{"formula": "Cu₄Hg₂S₄SeSi₂Te₃", "sg": "P1, #1", "xc": "HSE06", "energy of mixing from Cu2HgSiS2Se2 and Cu2HgSiS2Te2 in the C2 structure [meV/atom]": 5.579}
{"formula": "Cu2HgSiS2TeSe", "sg": "P1", "xc": "r2SCAN", "energy of mixing from Cu2HgSiS2Se2 and Cu2HgSiS2Te2 in the C2 structure [meV/atom]": 5.139}
{"formula": "Cu₄Hg₂S₄Se₃Si₂Te", "sg": "P1, #1", "xc": "r2SCAN", "energy of mixing from Cu2HgSiS2Se2 and Cu2HgSiS2Te2 in the C2 structure [meV/atom]": 5.524}